cubic ZrAl3: theory against experiment

Lattice constant a: measured: 4.073 Å (L1_2, metastable cubic phase); 4.05 Å (L1_2, precipitate in Al-Li alloys); 4.08 Å (L1_2) | calculated: DFT-PBE 4.102 Å; DFT-PBEsol 4.071 Å; DFT-r2SCAN 4.085 Å